Relaxed structures from a DFT study of these cases:
- bis(tert-butylimido)bis(dimethylamido)molybdenum adsorbed on a full inhibitor layer of aniline (bound by aniline → C6H6N* + ½ H2; 2.7 per nm²) on bare W(110)
- the reaction [C6H5N]H* + Mo(NtBu)2(NMe2)2 → [C6H5N]Mo(NtBu)2(NMe2)* + HNMe2 (Mo(NtBu)2(NMe2)2 = bis(tert-butylimido)bis(dimethylamido)molybdenum) at a full inhibitor layer of aniline (bound by aniline → C6H6N* + ½ H2; 2.7 per nm²) on bare W(110)
- the reaction Mo(NtBu)2(NMe2)2 → Mo(NtBu)2(NMe2)* + NMe2* (Mo(NtBu)2(NMe2)2 = bis(tert-butylimido)bis(dimethylamido)molybdenum) at a full inhibitor layer of aniline (bound by aniline → C6H6N* + ½ H2; 2.7 per nm²) on bare W(110)
- the reaction Mo(NtBu)2(NMe2)2 → Mo(NtBu)(NMe2)2* + NtBu* (Mo(NtBu)2(NMe2)2 = bis(tert-butylimido)bis(dimethylamido)molybdenum) at a full inhibitor layer of aniline (bound by aniline → C6H6N* + ½ H2; 2.7 per nm²) on bare W(110)
- bis(tert-butylimido)bis(dimethylamido)molybdenum adsorbed on a full inhibitor layer of aniline (bound by aniline → C6H6N* + ½ H2; 2.7 per nm²), less one molecule per cell, on bare W(110)
- the reaction [C6H5N]H* + Mo(NtBu)2(NMe2)2 → [C6H5N]Mo(NtBu)2(NMe2)* + HNMe2 (Mo(NtBu)2(NMe2)2 = bis(tert-butylimido)bis(dimethylamido)molybdenum) at a full inhibitor layer of aniline (bound by aniline → C6H6N* + ½ H2; 2.7 per nm²), less one molecule per cell, on bare W(110)
- the reaction Mo(NtBu)2(NMe2)2 → Mo(NtBu)2(NMe2)* + NMe2* (Mo(NtBu)2(NMe2)2 = bis(tert-butylimido)bis(dimethylamido)molybdenum) at a full inhibitor layer of aniline (bound by aniline → C6H6N* + ½ H2; 2.7 per nm²), less one molecule per cell, on bare W(110)
- the reaction Mo(NtBu)2(NMe2)2 → Mo(NtBu)(NMe2)2* + NtBu* (Mo(NtBu)2(NMe2)2 = bis(tert-butylimido)bis(dimethylamido)molybdenum) at a full inhibitor layer of aniline (bound by aniline → C6H6N* + ½ H2; 2.7 per nm²), less one molecule per cell, on bare W(110)

They can include metastable forms and reference structures, such as a clean host or a free molecule. Learned potentials proposed many of the starting structures, and made any amorphous part.

A slab (C36H54MoN8W84), relaxed in r2SCAN+rVV10 with the first 42 atoms held:
183
Lattice="12.9382 0 0 -5.9863 11.47 0 0 0 30" pbc="T T F"
W 3.862 0.273 6
W 11.586 0.819 6
W 6.373 1.365 6
W 1.159 1.912 6
W 8.883 2.458 6
W 3.669 3.004 6
W -1.545 3.55 6
W 6.179 4.096 6
W 0.965 4.643 6
W 8.69 5.189 6
W 3.476 5.735 6
W -1.738 6.281 6
W 5.986 6.827 6
W 0.772 7.374 6
W 8.497 7.92 6
W 3.283 8.466 6
W -1.931 9.012 6
W 5.793 9.558 6
W 0.579 10.104 6
W -4.635 10.651 6
W 3.09 11.197 6
W 0 0 8.235
W 7.724 0.546 8.235
W 2.51 1.092 8.235
W 10.235 1.639 8.235
W 5.021 2.185 8.235
W -0.193 2.731 8.235
W 7.531 3.277 8.235
W 2.317 3.823 8.235
W 10.042 4.37 8.235
W 4.828 4.916 8.235
W -0.386 5.462 8.235
W 7.338 6.008 8.235
W 2.124 6.554 8.235
W -3.09 7.101 8.235
W 4.635 7.647 8.235
W -0.579 8.193 8.235
W 7.145 8.739 8.235
W 1.931 9.285 8.235
W -3.283 9.832 8.235
W 4.441 10.378 8.235
W -0.772 10.924 8.235
W 3.872 0.272 10.445
W 0.76 7.402 10.433
W 3.288 8.452 10.446
W 0.59 10.108 10.431
W 3.114 11.169 10.42
W 11.59 0.841 10.461
W 6.351 1.363 10.463
W 1.153 1.915 10.528
W 8.888 2.463 10.48
W 3.637 3.012 10.482
W -1.551 3.553 10.452
W 6.2 4.077 10.458
W 0.963 4.646 10.495
W 8.696 5.185 10.479
W 3.46 5.744 10.486
W -1.754 6.29 10.479
W 5.995 6.82 10.461
W 8.493 7.921 10.493
W -1.934 9.02 10.484
W 5.809 9.555 10.519
W -4.628 10.654 10.505
W 7.85 0.533 12.583
W 10.258 1.715 12.605
W 4.845 4.862 12.631
W -0.388 5.516 12.556
W 7.299 5.997 12.649
W -0.602 8.241 12.628
W -3.278 9.798 12.639
W 4.405 10.415 12.585
W 2.632 1.066 12.699
W 5.033 2.154 12.653
W -0.179 2.771 12.688
W 7.51 3.279 12.716
W 9.99 4.368 12.677
W 2.069 6.566 12.659
W -3.038 7.107 12.724
W 4.623 7.63 12.719
W 7.098 8.735 12.706
W 1.925 9.242 12.673
W -0.686 10.929 12.704
W 12.787 0.016 12.826
W 2.272 3.903 12.862
N 6.29 2.148 14.366
N 2.665 5.569 14.416
N 0.996 3.116 14.469
N 9.947 5.701 14.467
C 6.635 0.751 14.553
C 4.043 5.982 14.577
C -5.11 10.383 14.593
C -3.751 11.039 14.571
C 8.053 0.478 14.741
C 1.003 1.712 14.689
C 2.481 10.538 14.658
C 2.283 1.03 14.813
C 4.982 4.896 14.806
C 6.403 5.24 14.81
C 5.822 7.673 14.834
C 1.529 9.462 14.846
C 0.102 9.813 14.762
C -0.362 11.197 14.847
H 9.044 5.466 14.866
C 6.84 6.609 14.858
C 4.41 7.356 14.885
H 7.861 9.342 14.926
C -0.233 1.062 15.017
H 3.504 10.347 15.012
H -0.763 7.085 15.056
H -2.975 10.486 15.112
C 6.665 11.122 15.066
H 6.038 2.633 15.228
H 0.596 3.664 15.228
H -0.582 9.084 15.201
H 8.664 1.197 15.28
H 11.861 1.668 15.327
H 7.069 4.511 15.266
H 2.131 5.515 15.283
H 4.622 4.045 15.379
H 7.745 6.823 15.416
H 3.725 8.008 15.415
H 6.08 8.585 15.361
H 2.99 1.435 15.534
C -2.021 5.404 15.452
H 1.801 8.622 15.48
H 5.838 10.611 15.541
H -1.222 11.451 15.46
C -0.878 6.185 15.648
H 9.841 3.681 16.154
C -2.213 4.297 16.299
H -4.332 8.523 16.537
C 0.052 5.861 16.637
H 0.905 6.514 16.795
H 10.31 0.618 16.936
H 3.585 6.215 17.168
C -1.287 3.977 17.278
H 6.132 6.055 17.325
H 2.463 10.628 17.27
H -4.194 10.946 17.294
H -2.887 8.043 17.435
C -0.137 4.751 17.45
C -3.969 8.184 17.508
H 8.507 7.221 17.734
H 11.832 0.337 17.807
C 10.747 0.252 17.878
H -1.458 3.115 17.913
H 3.41 4.671 18.025
H 5.948 4.491 18.143
N 4.37 10.349 18.123
H -2.65 10.511 18.054
H 0.584 4.504 18.22
C 3.506 5.753 18.153
H 2.66 9.138 18.216
C 2.924 10.195 18.166
C -3.73 10.58 18.212
C 6.01 5.573 18.295
H 2.609 6.131 18.65
C -4.31 9.211 18.591
H 10.394 0.923 18.678
N 7.202 9.357 18.733
H 6.889 5.792 18.906
C 4.749 6.096 18.985
H 2.487 10.701 19.04
H -3.919 11.306 19.007
N 4.815 7.528 19.119
Mo 5.516 9.143 19.193
C -3.732 8.744 19.933
H -2.645 8.652 19.867
H 8.788 7.772 20.203
H 4.565 4.398 20.322
C 4.622 5.487 20.387
H -3.976 9.455 20.723
H 3.72 5.852 20.882
H 6.924 11.112 20.921
H 5.486 5.758 20.997
N 5.403 9.673 21.078
H 3.895 8.317 21.602
C 6.264 10.678 21.671
H 11.657 0.017 22.118
C 4.531 9.067 22.066
H 3.891 9.824 22.538
H 6.882 10.243 22.47
H 5.116 8.588 22.865

A slab (C36H54MoN8W84), relaxed in r2SCAN+rVV10 with the first 42 atoms held:
183
Lattice="12.9382 0 0 -5.9863 11.47 0 0 0 30" pbc="T T F"
W 3.862 0.273 6
W 11.586 0.819 6
W 6.373 1.365 6
W 1.159 1.912 6
W 8.883 2.458 6
W 3.669 3.004 6
W -1.545 3.55 6
W 6.179 4.096 6
W 0.965 4.643 6
W 8.69 5.189 6
W 3.476 5.735 6
W -1.738 6.281 6
W 5.986 6.827 6
W 0.772 7.374 6
W 8.497 7.92 6
W 3.283 8.466 6
W -1.931 9.012 6
W 5.793 9.558 6
W 0.579 10.104 6
W -4.635 10.651 6
W 3.09 11.197 6
W 0 0 8.235
W 7.724 0.546 8.235
W 2.51 1.092 8.235
W 10.235 1.639 8.235
W 5.021 2.185 8.235
W -0.193 2.731 8.235
W 7.531 3.277 8.235
W 2.317 3.823 8.235
W 10.042 4.37 8.235
W 4.828 4.916 8.235
W -0.386 5.462 8.235
W 7.338 6.008 8.235
W 2.124 6.554 8.235
W -3.09 7.101 8.235
W 4.635 7.647 8.235
W -0.579 8.193 8.235
W 7.145 8.739 8.235
W 1.931 9.285 8.235
W -3.283 9.832 8.235
W 4.441 10.378 8.235
W -0.772 10.924 8.235
W 3.872 0.272 10.445
W 0.76 7.403 10.434
W 3.288 8.452 10.446
W 0.59 10.107 10.431
W 3.114 11.169 10.42
W 11.59 0.841 10.461
W 6.351 1.363 10.463
W 1.154 1.914 10.528
W 8.889 2.464 10.48
W 3.637 3.012 10.482
W -1.551 3.552 10.452
W 6.2 4.077 10.459
W 0.964 4.646 10.495
W 8.696 5.185 10.478
W 3.46 5.744 10.486
W -1.753 6.29 10.478
W 5.995 6.82 10.462
W 8.493 7.921 10.493
W -1.933 9.02 10.484
W 5.809 9.555 10.519
W -4.628 10.654 10.505
W 7.849 0.533 12.581
W 10.258 1.715 12.605
W 4.845 4.863 12.632
W -0.389 5.516 12.556
W -0.601 8.24 12.627
W -3.277 9.797 12.638
W 4.406 10.415 12.584
W 2.634 1.065 12.699
W 5.033 2.154 12.653
W -0.181 2.772 12.687
W 7.51 3.28 12.715
W 9.99 4.369 12.677
W 7.298 5.997 12.652
W 2.07 6.566 12.661
W -3.038 7.106 12.723
W 4.623 7.629 12.72
W 7.099 8.735 12.705
W 1.925 9.242 12.677
W -0.686 10.928 12.704
W 12.789 0.018 12.828
W 2.272 3.9 12.861
N 6.291 2.148 14.365
N 2.666 5.569 14.417
N 0.995 3.11 14.467
N 9.947 5.701 14.467
C 6.636 0.751 14.551
C 4.044 5.982 14.579
C -5.108 10.378 14.589
C -3.749 11.035 14.571
C 8.055 0.479 14.739
C 1.002 1.706 14.689
C 2.483 10.539 14.664
C 2.284 1.026 14.813
C 4.982 4.896 14.809
C 6.402 5.239 14.815
C 5.824 7.673 14.834
C 0.105 9.813 14.764
C -0.36 11.196 14.847
H 9.045 5.463 14.867
C 6.842 6.608 14.859
C 4.411 7.356 14.886
H 7.865 9.335 14.917
C 1.532 9.463 14.851
C -0.231 1.055 15.024
H 3.506 10.349 15.019
H -0.775 7.097 15.064
H -2.976 10.482 15.118
C 6.667 11.116 15.067
H 6.041 2.633 15.228
H 0.595 3.658 15.227
H -0.578 9.083 15.201
H 8.665 1.2 15.277
H 11.862 1.66 15.334
H 7.068 4.51 15.272
H 2.132 5.512 15.284
H 4.621 4.045 15.381
H 7.746 6.821 15.418
H 3.727 8.009 15.414
H 6.081 8.585 15.362
H 2.987 1.429 15.538
C -2.018 5.404 15.45
H 1.804 8.623 15.483
H 5.84 10.603 15.541
H -1.221 11.451 15.458
C -0.881 6.193 15.649
H 9.858 3.669 16.143
C -2.201 4.29 16.29
C 0.054 5.868 16.633
H 8.454 8.544 16.608
H 0.903 6.526 16.792
H 10.258 0.583 16.912
H 3.553 6.279 17.184
C -1.27 3.971 17.265
H 6.102 6.151 17.335
H 2.409 10.609 17.287
H -4.361 11.007 17.261
C -0.125 4.752 17.439
H -2.958 8.191 17.432
C -4.041 8.268 17.565
H 11.764 0.352 17.826
C 10.678 0.271 17.881
H -1.432 3.103 17.895
H 8.51 7.289 17.854
H 3.396 4.713 18.004
H -2.79 10.663 18.009
H 5.938 4.564 18.11
H 0.599 4.505 18.206
C 3.48 5.792 18.158
C 2.851 10.226 18.214
N 4.296 10.384 18.197
C -3.869 10.695 18.184
C 5.986 5.642 18.292
H 2.59 9.172 18.314
H 10.311 0.987 18.635
C -4.387 9.319 18.624
H 2.58 6.148 18.664
N 7.125 9.415 18.797
H 6.862 5.855 18.909
C 4.72 6.129 18.998
H -4.075 11.441 18.955
H 2.392 10.775 19.051
N 4.765 7.557 19.173
Mo 5.445 9.18 19.264
H -2.671 8.857 19.869
C -3.757 8.921 19.964
H 4.561 4.391 20.286
H -4.139 7.951 20.285
C 4.603 5.478 20.381
H -3.998 9.658 20.732
H 3.697 5.817 20.888
H 5.464 5.743 20.997
H 6.778 11.193 20.978
N 5.335 9.678 21.159
H 3.903 8.25 21.702
C 6.161 10.718 21.74
H 11.527 0.023 22.211
C 4.51 9.028 22.158
H 6.821 10.307 22.517
H 3.842 9.752 22.644
H 5.131 8.576 22.945

A slab (C36H54MoN8W84), relaxed in r2SCAN+rVV10 with the first 42 atoms held:
183
Lattice="12.9382 0 0 -5.9863 11.47 0 0 0 30" pbc="T T F"
W 3.862 0.273 6
W 11.586 0.819 6
W 6.373 1.365 6
W 1.159 1.912 6
W 8.883 2.458 6
W 3.669 3.004 6
W -1.545 3.55 6
W 6.179 4.096 6
W 0.965 4.643 6
W 8.69 5.189 6
W 3.476 5.735 6
W -1.738 6.281 6
W 5.986 6.827 6
W 0.772 7.374 6
W 8.497 7.92 6
W 3.283 8.466 6
W -1.931 9.012 6
W 5.793 9.558 6
W 0.579 10.104 6
W -4.635 10.651 6
W 3.09 11.197 6
W 0 0 8.235
W 7.724 0.546 8.235
W 2.51 1.092 8.235
W 10.235 1.639 8.235
W 5.021 2.185 8.235
W -0.193 2.731 8.235
W 7.531 3.277 8.235
W 2.317 3.823 8.235
W 10.042 4.37 8.235
W 4.828 4.916 8.235
W -0.386 5.462 8.235
W 7.338 6.008 8.235
W 2.124 6.554 8.235
W -3.09 7.101 8.235
W 4.635 7.647 8.235
W -0.579 8.193 8.235
W 7.145 8.739 8.235
W 1.931 9.285 8.235
W -3.283 9.832 8.235
W 4.441 10.378 8.235
W -0.772 10.924 8.235
W 3.872 0.272 10.439
W 3.277 8.456 10.438
W 0.591 10.108 10.429
W 3.114 11.173 10.417
W 11.589 0.847 10.452
W 6.358 1.363 10.459
W 1.155 1.918 10.534
W 8.897 2.468 10.474
W 3.649 3.008 10.466
W -1.52 3.588 10.51
W 6.204 4.077 10.45
W 0.968 4.639 10.515
W 8.698 5.182 10.473
W 3.462 5.741 10.47
W -1.762 6.283 10.489
W 5.994 6.824 10.463
W 0.738 7.37 10.464
W 8.487 7.923 10.487
W -1.931 9.017 10.476
W 5.802 9.551 10.503
W -4.631 10.645 10.497
W 7.856 0.541 12.589
W 10.262 1.715 12.593
W 5.035 2.163 12.642
W 4.85 4.87 12.626
W 7.28 6.005 12.646
W 2.062 6.573 12.623
W -0.628 8.236 12.621
W -3.282 9.786 12.627
W 4.412 10.437 12.571
W 2.641 1.045 12.659
W -0.164 2.736 12.736
W 7.507 3.271 12.698
W 9.963 4.359 12.702
W -3.092 7.13 12.684
W 4.577 7.665 12.678
W 7.081 8.688 12.738
W 1.907 9.255 12.677
W -0.681 10.943 12.702
W 2.337 3.843 12.802
W -0.394 5.526 12.847
W 6.821 11.454 12.786
N 6.274 2.213 14.363
N 1.163 3.119 14.422
N 2.617 5.552 14.356
N 9.861 5.729 14.427
C 3.954 6.043 14.541
C -3.754 11.043 14.531
C 6.616 0.817 14.554
H -2.101 6.016 14.621
C -5.095 10.395 14.644
C 2.463 10.614 14.63
C 8.037 0.549 14.736
C 6.333 5.46 14.727
C 2.382 1.012 14.827
C 4.945 5.018 14.781
C 6.68 6.879 14.776
C 5.597 7.858 14.85
C 1.519 9.533 14.84
C 0.087 9.886 14.767
C -0.116 1.156 14.864
N -0.344 5.544 14.949
C 4.23 7.428 14.863
H -2.945 10.416 14.943
C -0.372 11.259 14.853
H 0.915 3.89 15.023
H 3.49 10.428 14.977
C 6.699 11.206 14.989
H 0.654 7.371 15.101
H 7.863 9.385 15.055
H 11.952 1.714 15.2
C 1.183 1.843 15.162
H 6.015 2.709 15.217
H 7.033 4.809 15.23
H 2.064 5.482 15.206
H -0.596 9.149 15.189
H 3.307 1.312 15.32
H 8.648 1.252 15.295
H 3.464 8.047 15.303
H 4.741 0.04 15.444
H -1.373 3.758 15.428
H 4.641 4.171 15.389
H 7.565 7.111 15.352
H 5.803 8.795 15.352
H 8.871 3.507 15.516
H 5.832 10.758 15.457
H 1.794 8.772 15.564
C 9.315 5.584 15.725
C 0.099 6.687 15.732
C -0.834 4.567 15.92
C 8.859 4.352 16.202
H -0.754 7.219 16.183
H -3.209 7.62 16.25
H -0.023 4.138 16.529
H -1.505 5.047 16.637
H 0.74 6.376 16.573
C 9.356 6.666 16.617
H 3.257 5.332 17.181
H -2.381 9.907 17.24
Mo 1.563 1.639 17.292
H 10.492 2.148 17.361
H 5.303 3.896 17.493
C 8.42 4.215 17.512
H -4.786 9.32 17.451
H 4.111 0.074 17.702
N 2.895 2.719 17.717
N -3.949 11.231 17.721
H 8.061 3.251 17.855
C 8.945 6.519 17.934
H 7 10.586 17.892
C -2.598 10.756 17.91
H 10.81 0.511 17.967
C -4.926 10.223 18.064
N 0.08 1.951 18.162
C 2.941 5.101 18.201
C 10.654 1.552 18.261
H 1.85 5.13 18.252
C 8.46 5.295 18.387
C 4.975 3.664 18.508
C 3.446 3.714 18.61
H -1.468 4.16 18.573
H 8.994 7.367 18.608
H 5.338 2.669 18.774
H 9.756 1.609 18.881
H 3.344 5.87 18.865
H -2.437 10.401 18.94
C -1.06 2.073 19.027
H -4.84 9.917 19.12
H 5.431 4.394 19.181
C -1.275 3.532 19.441
H 8.127 5.183 19.412
H 12.267 0.17 19.998
C 3.012 3.401 20.046
H -0.394 3.913 19.961
H 1.923 3.419 20.117
H 10.804 3.61 20.111
C 12.121 1.214 20.275
H 3.357 2.407 20.335
H 3.426 4.134 20.743
H 0.074 1.559 20.802
H 11.265 1.281 20.95

A slab (C36H54MoN8W84), relaxed in r2SCAN+rVV10 with the first 42 atoms held:
183
Lattice="12.9382 0 0 -5.9863 11.47 0 0 0 30" pbc="T T F"
W 3.862 0.273 6
W 11.586 0.819 6
W 6.373 1.365 6
W 1.159 1.912 6
W 8.883 2.458 6
W 3.669 3.004 6
W -1.545 3.55 6
W 6.179 4.096 6
W 0.965 4.643 6
W 8.69 5.189 6
W 3.476 5.735 6
W -1.738 6.281 6
W 5.986 6.827 6
W 0.772 7.374 6
W 8.497 7.92 6
W 3.283 8.466 6
W -1.931 9.012 6
W 5.793 9.558 6
W 0.579 10.104 6
W -4.635 10.651 6
W 3.09 11.197 6
W 0 0 8.235
W 7.724 0.546 8.235
W 2.51 1.092 8.235
W 10.235 1.639 8.235
W 5.021 2.185 8.235
W -0.193 2.731 8.235
W 7.531 3.277 8.235
W 2.317 3.823 8.235
W 10.042 4.37 8.235
W 4.828 4.916 8.235
W -0.386 5.462 8.235
W 7.338 6.008 8.235
W 2.124 6.554 8.235
W -3.09 7.101 8.235
W 4.635 7.647 8.235
W -0.579 8.193 8.235
W 7.145 8.739 8.235
W 1.931 9.285 8.235
W -3.283 9.832 8.235
W 4.441 10.378 8.235
W -0.772 10.924 8.235
W 3.872 0.272 10.438
W 3.278 8.456 10.437
W 0.59 10.107 10.428
W 3.114 11.172 10.417
W 11.589 0.847 10.452
W 6.358 1.363 10.458
W 1.156 1.918 10.534
W 8.897 2.469 10.475
W 3.649 3.008 10.465
W -1.521 3.587 10.51
W 6.205 4.077 10.452
W 0.967 4.639 10.514
W 8.697 5.183 10.474
W 3.462 5.743 10.47
W -1.763 6.282 10.49
W 5.995 6.824 10.464
W 0.738 7.371 10.464
W 8.487 7.922 10.487
W -1.931 9.017 10.474
W 5.802 9.549 10.502
W -4.63 10.646 10.496
W 7.855 0.542 12.584
W 10.26 1.717 12.596
W 5.036 2.161 12.642
W 4.849 4.87 12.621
W 2.066 6.574 12.621
W -0.626 8.235 12.619
W -3.281 9.79 12.626
W 4.411 10.436 12.573
W 2.643 1.046 12.661
W -0.164 2.735 12.737
W 7.509 3.276 12.7
W 9.964 4.36 12.705
W 7.281 6.007 12.655
W -3.093 7.131 12.684
W 4.586 7.662 12.683
W 7.083 8.7 12.723
W 1.908 9.254 12.678
W -0.681 10.941 12.701
W 2.335 3.843 12.802
W -0.393 5.525 12.843
W 6.819 11.458 12.784
N 6.277 2.209 14.363
N 1.163 3.117 14.422
N 2.615 5.546 14.353
N 9.867 5.735 14.424
C 3.954 6.026 14.546
C -3.748 11.041 14.532
C 6.626 0.814 14.551
H -2.091 6.016 14.612
C -5.089 10.393 14.64
C 2.478 10.618 14.621
C 8.047 0.553 14.731
C 2.386 1.011 14.826
C 4.933 4.99 14.782
C 6.323 5.415 14.754
C 6.683 6.82 14.801
C 1.538 9.533 14.84
C 0.107 9.88 14.76
C -0.36 11.253 14.848
C -0.114 1.152 14.869
N -0.341 5.547 14.949
C 4.244 7.409 14.865
C 5.617 7.82 14.85
H 0.916 3.887 15.025
H 7.867 9.38 15.048
H -2.941 10.417 14.95
H 3.507 10.436 14.966
C 6.704 11.202 14.989
H 0.661 7.373 15.097
H 11.955 1.71 15.207
C 1.186 1.841 15.162
H 6.023 2.702 15.22
H 7.02 4.747 15.238
H 2.056 5.484 15.2
H -0.574 9.141 15.183
H 3.309 1.308 15.325
H 8.659 1.256 15.289
H 3.485 8.035 15.311
H -1.365 3.758 15.434
H 4.611 4.132 15.365
H 7.577 7.052 15.361
H 5.836 8.756 15.35
H 4.76 0.027 15.452
H 8.867 3.532 15.546
H 5.839 10.748 15.456
H 1.817 8.775 15.565
C 9.331 5.607 15.728
C 0.111 6.687 15.731
C -0.827 4.57 15.922
C 8.87 4.385 16.223
H -0.736 7.217 16.194
H -3.17 7.646 16.225
H -0.012 4.144 16.53
H -1.496 5.049 16.641
H 0.761 6.371 16.564
C 9.397 6.697 16.609
H 3.223 5.331 17.183
H -2.411 9.877 17.243
Mo 1.575 1.641 17.29
H 5.306 3.949 17.439
H 10.499 2.209 17.45
C 8.452 4.266 17.542
H -4.838 9.334 17.468
H 4.106 0.04 17.689
N 2.919 2.711 17.705
N -3.957 11.228 17.723
H 8.086 3.31 17.899
C 9.004 6.569 17.933
H 6.984 10.626 17.929
C -2.613 10.735 17.908
H 10.798 0.579 18.082
C -4.948 10.24 18.083
N 0.107 1.976 18.174
C 2.939 5.087 18.21
H 1.85 5.095 18.291
C 10.677 1.629 18.357
C 8.517 5.353 18.405
C 5.006 3.682 18.453
C 3.479 3.706 18.592
H -1.391 4.223 18.592
H -3.863 7.422 18.598
H 5.39 2.685 18.681
H 3.347 5.859 18.868
H -2.449 10.386 18.94
H 9.802 1.722 19.005
C -1.003 2.138 19.072
H 5.466 4.399 19.137
H -4.849 9.932 19.137
H 8.203 5.253 19.438
C -1.173 3.609 19.465
H -0.263 3.983 19.937
C 3.086 3.372 20.036
H 12.322 0.246 20.067
H 1.999 3.372 20.135
H 10.938 3.718 20.169
C 12.204 1.298 20.328
H 3.455 2.381 20.307
H 3.505 4.105 20.729
H 0.18 1.636 20.819
H 11.373 1.394 21.031

A slab (C36H54MoN8W84), relaxed in r2SCAN+rVV10 with the first 42 atoms held:
183
Lattice="12.9382 0 0 -5.9863 11.47 0 0 0 30" pbc="T T F"
W 3.862 0.273 6
W 11.586 0.819 6
W 6.373 1.365 6
W 1.159 1.912 6
W 8.883 2.458 6
W 3.669 3.004 6
W -1.545 3.55 6
W 6.179 4.096 6
W 0.965 4.643 6
W 8.69 5.189 6
W 3.476 5.735 6
W -1.738 6.281 6
W 5.986 6.827 6
W 0.772 7.374 6
W 8.497 7.92 6
W 3.283 8.466 6
W -1.931 9.012 6
W 5.793 9.558 6
W 0.579 10.104 6
W -4.635 10.651 6
W 3.09 11.197 6
W 0 0 8.235
W 7.724 0.546 8.235
W 2.51 1.092 8.235
W 10.235 1.639 8.235
W 5.021 2.185 8.235
W -0.193 2.731 8.235
W 7.531 3.277 8.235
W 2.317 3.823 8.235
W 10.042 4.37 8.235
W 4.828 4.916 8.235
W -0.386 5.462 8.235
W 7.338 6.008 8.235
W 2.124 6.554 8.235
W -3.09 7.101 8.235
W 4.635 7.647 8.235
W -0.579 8.193 8.235
W 7.145 8.739 8.235
W 1.931 9.285 8.235
W -3.283 9.832 8.235
W 4.441 10.378 8.235
W -0.772 10.924 8.235
W -1.55 3.551 10.439
W 0.764 7.404 10.428
W 3.285 8.455 10.445
W 0.588 10.111 10.431
W 3.102 11.173 10.441
W 3.88 0.296 10.467
W 11.589 0.841 10.456
W 6.355 1.353 10.476
W 1.16 1.917 10.532
W 8.885 2.454 10.473
W 3.657 3.005 10.523
W 6.194 4.064 10.452
W 0.969 4.644 10.491
W 8.698 5.197 10.464
W 3.464 5.74 10.489
W -1.754 6.283 10.465
W 5.988 6.82 10.463
W 8.49 7.921 10.485
W -1.939 9.018 10.467
W 5.802 9.559 10.512
W -4.631 10.659 10.497
W -0.392 5.505 12.544
W 10.26 1.706 12.572
W 7.555 3.306 12.588
W 4.881 4.811 12.645
W 2.068 6.564 12.647
W -0.606 8.179 12.613
W -3.288 9.788 12.619
W 4.397 10.421 12.599
W 7.808 0.558 12.682
W 2.614 1.054 12.706
W -0.182 2.778 12.687
W 10.022 4.39 12.682
W 7.295 6.035 12.655
W -3.053 7.119 12.703
W 4.618 7.646 12.711
W 7.083 8.749 12.688
W 1.921 9.266 12.684
W -0.717 10.895 12.657
W 12.78 0.025 12.818
W 5.096 2.122 12.904
W 2.262 3.903 12.867
N 2.609 5.595 14.413
N 9.928 5.712 14.422
N 1.007 3.091 14.469
C 3.992 5.984 14.564
C 0.144 9.514 14.565
C -5.164 10.36 14.579
C -3.804 11.007 14.571
C 6.254 0.532 14.663
C 0.995 1.691 14.709
C 6.321 5.163 14.736
C 7.708 0.455 14.832
C 2.26 0.989 14.827
C 4.895 4.87 14.787
H 9.002 5.569 14.818
C 6.821 6.52 14.843
C 5.824 7.609 14.824
C 1.579 9.38 14.832
C 2.344 10.603 14.753
C -0.543 10.796 14.78
N 5.604 1.794 14.874
C 4.406 7.338 14.883
H -0.444 8.629 14.874
H 7.81 9.32 14.921
C -0.259 1.054 15.003
C 6.611 11.112 15.035
H 6.967 4.37 15.114
H -3.043 10.425 15.099
H 3.378 10.565 15.11
H 0.616 3.66 15.217
H 11.828 1.654 15.303
H 2.051 5.637 15.263
H 6.113 8.519 15.337
H 8.206 1.253 15.366
H -1.69 3.691 15.437
H 4.521 4.047 15.377
H 3.738 8.018 15.396
H -1.394 10.86 15.445
H 3.018 1.39 15.498
C -2.106 5.771 15.527
H 7.683 6.689 15.488
H 1.916 8.56 15.457
H 5.766 10.612 15.492
H -2.403 7.86 15.881
C -1.489 4.605 15.985
C -1.904 6.959 16.231
Mo 5.828 2.154 16.872
H 2.588 4.967 17.012
H 1.137 0.043 17.133
H 9.613 2.459 17.097
C -0.668 4.627 17.108
H 8.644 4.759 17.143
N 7.577 2.952 17.344
C -1.079 6.981 17.349
H 6.901 4.941 17.433
H -1.774 9.958 17.429
H 8.556 1.101 17.542
N 4.644 3.267 17.527
H -0.21 3.708 17.463
H 6.864 9.367 17.451
H 0.762 9.64 17.494
H 4.025 5.803 17.625
H -4.304 9.304 17.633
N 5.81 0.621 17.708
C 8.741 2.162 17.701
H 2.073 2.635 17.682
C 7.778 4.348 17.684
C -0.453 5.819 17.789
H 11.704 0.058 17.854
C 3.192 5.153 17.901
H -0.924 7.909 17.88
C 7.721 9.74 18.041
N -5.109 11.187 18.058
H -0.255 1.44 18.402
C -1.745 10.399 18.428
C 12.578 0.355 18.463
C 3.703 3.822 18.462
C 0.748 10.028 18.514
H -2.552 11.129 18.503
C 2.535 2.85 18.649
H 2.571 5.667 18.637
H 0.182 5.842 18.666
H 1.714 10.496 18.715
C -0.383 11.053 18.68
H 9.01 2.318 18.757
H 7.988 4.461 18.759
H 2.875 1.904 19.072
H 7.599 9.37 19.063
H 0.619 9.196 19.212
H -1.931 9.609 19.161
H 1.779 3.279 19.313
H 12.358 0.098 19.502
H 5.235 4.786 19.654
C 4.423 4.07 19.794
C 5.638 0.179 20.09
H 4.807 0.873 20.225
H 4.846 3.141 20.177
H 6.573 0.719 20.25
H 3.726 4.474 20.532
H -0.431 10.859 20.841
